DFT results

## TiN(001) on V2C(110) (ζ-Fe2N structure)
r2SCAN+rVV10 results
reversible work per unit area to separate the interface into two free surfaces: 3.28 J/m²
W_adh (upper limit 2 × metal surface energy): 3.28 J/m²
contact angle θ: 33 °
equilibrium interfacial distance d0: 1.79 Å

## cubic VH2(111) with an orthorhombic CaTi2O4(001) overlayer
r2SCAN+rVV10 results
work per unit area to separate the interface into two free surfaces: 1.44 J/m²
shortest interfacial contact distance: 1.91 Å
contact potential difference Φ(CaTi2O4) − Φ(VH2): -1.68 eV

## perovskite YScO3(110) with a rhombohedral ZnPdF6(01-12) overlayer
r2SCAN+rVV10 results
work per unit area to separate the interface into two free surfaces: 1.70 J/m²
shortest interfacial contact distance: 1.95 Å
interface dipole: 2.95 eV

## orthorhombic SrGa2Te4(010) with a L21 Co2MnAl(111) overlayer
r2SCAN+rVV10 results
remark: this method failed a lab check: work of separation
work per unit area to separate the interface into two free surfaces: 1.11 J/m²

## trigonal ThCu2P2(0001) with a cubic SrTe(100) overlayer
r2SCAN+rVV10 results
work per unit area to separate the interface into two free surfaces: 0.71 J/m²
shortest interfacial contact distance: 2.67 Å
interface dipole: -0.76 eV

## γ′-Cu3Al(001) with a tetragonal Nb4O5(101) overlayer
r2SCAN+rVV10 results
work per unit area to separate the interface into two free surfaces: 1.83 J/m²
shortest interfacial contact distance: 1.87 Å
contact potential difference Φ(Nb4O5) − Φ(Cu3Al): -0.94 eV

## γ-Bi2MoO6(110) with an orthorhombic SiS2(010) overlayer
r2SCAN+rVV10 results
work per unit area to separate the interface into two free surfaces: 0.25 J/m²
shortest interfacial contact distance: 3.07 Å
interface dipole: -0.18 eV

## cubic SrTiO3(110) with a cubic CdTe(110) overlayer
r2SCAN+rVV10 results
work per unit area to separate the interface into two free surfaces: 0.38 J/m²
shortest interfacial contact distance: 2.22 Å
interface dipole: 0.53 eV

## K(110) on CeO2(111) (fluorite structure)
r2SCAN+rVV10 results
remark: this method failed a lab check: a work of adhesion's change between two substrates
reversible work per unit area to separate the interface into two free surfaces: 1.03 J/m²
W_adh (upper limit 2 × metal surface energy): 0.26 J/m²
contact angle θ: 0 °

## Fm-3m HfO2(110) on F-43m ScNiBi(110)
r2SCAN+rVV10 results
work per unit area to separate the interface into two free surfaces: 1.80 J/m²
shortest interfacial contact distance: 2.06 Å
interface dipole: -1.52 eV

## chalcopyrite MgGeP2(001) with a tetragonal ZrO2(001) overlayer
r2SCAN+rVV10 results
work per unit area to separate the interface into two free surfaces: 1.10 J/m²
shortest interfacial contact distance: 1.70 Å
interface dipole: 0.05 eV

## YOF(0001) (rhombohedral oxyfluoride type) with a Ba(110) overlayer
r2SCAN+rVV10 results
remark: this method failed a lab check: a work of adhesion's change between two substrates
reversible work per unit area to separate the interface into two free surfaces: 0.34 J/m²
W_adh (upper limit 2 × metal surface energy): 0.34 J/m²
contact angle θ: 99 °

## C2/m SrBi2O4(100) on Fd-3m ZnGa2O4(110)
r2SCAN+rVV10 results
work per unit area to separate the interface into two free surfaces: 0.84 J/m²
shortest interfacial contact distance: 1.91 Å
interface dipole: -1.25 eV

## orthorhombic Sr2PdO3(001) with a hexagonal Cd(0001) overlayer
r2SCAN+rVV10 results
remark: this method failed a lab check: work of separation
work per unit area to separate the interface into two free surfaces: 0.69 J/m²

## Fm-3m Au(111) on P2/c ScNbO4(010)
r2SCAN+rVV10 results
remark: this method failed a lab check: work of separation
work per unit area to separate the interface into two free surfaces: 0.64 J/m²

## I4/mmm Gd2BiO2(101) on R-3c TeO3(11-20)
r2SCAN+rVV10 results
remark: this method failed a lab check: work of separation
work per unit area to separate the interface into two free surfaces: 3.34 J/m²

## C(111) (diamond structure) with a Pt(001) overlayer
r2SCAN+rVV10 results
remark: this method failed its lab check
reversible work per unit area to separate the interface into two free surfaces: 2.33 J/m²
W_adh (upper limit 2 × metal surface energy): 2.33 J/m²
contact angle θ: 94 °
experimental value: Pt on C (graphite): work of adhesion 1.83 J/m² (2073 K, liquid metal, contact angle)

## Pm-3m AuZn(100) on Fm-3m YN(100)
r2SCAN+rVV10 results
remark: this method failed a lab check: work of separation
work per unit area to separate the interface into two free surfaces: 1.90 J/m²

## NbC(001) (rock salt type) with a NiAl(110) overlayer
r2SCAN+rVV10 results
reversible work per unit area to separate the interface into two free surfaces: 2.18 J/m²
W_adh (upper limit 2 × metal surface energy): 2.18 J/m²
contact angle θ: 85 °
equilibrium interfacial distance d0: 1.94 Å

## β-Mo2N(001) with a β-Mn-type Mo3Al2C(100) overlayer
r2SCAN+rVV10 results
work per unit area to separate the interface into two free surfaces: 4.53 J/m²
shortest interfacial contact distance: 2.01 Å
contact potential difference Φ(Mo3Al2C) − Φ(Mo2N): 0.49 eV

## Fm-3m Cu(110) on Fd-3m La2Hf2O7(110)
r2SCAN+rVV10 results
remark: this method failed a lab check: work of separation
work per unit area to separate the interface into two free surfaces: 0.91 J/m²

## VN(001) (rock salt type) with a K(110) overlayer
r2SCAN+rVV10 results
reversible work per unit area to separate the interface into two free surfaces: 0.71 J/m²
W_adh (upper limit 2 × metal surface energy): 0.26 J/m²
contact angle θ: 0 °
equilibrium interfacial distance d0: 2.61 Å

## rhombohedral MgCN2(01-12) with a monoclinic ScNbO4(010) overlayer
r2SCAN+rVV10 results
work per unit area to separate the interface into two free surfaces: 1.01 J/m²
shortest interfacial contact distance: 2.13 Å
interface dipole: 0.24 eV

## trigonal NiTe2(0001) with an orthorhombic Ni3B(010) overlayer
r2SCAN+rVV10 results
work per unit area to separate the interface into two free surfaces: 2.77 J/m²
shortest interfacial contact distance: 2.37 Å
contact potential difference Φ(Ni3B) − Φ(NiTe2): 0.23 eV